First-principles data

compound & system & method & Mo Bader charge (ground state) [e] & final-state partial charge on Mo from Bader analysis, including the charge of the core hole [e] \\
\hline
clean Mo(110) surface & surface Mo atom (bonded to 10 Mo, and to O of the adsorbate; 0.1 Å above the adsorbate-free surface's top heavy atom; one of 2 alike) beside intact adsorbed BuPO3H2, coverage 0.65 per nm² & r2SCAN on r2SCAN+rVV10 geometries & 0.12 & -0.31 \\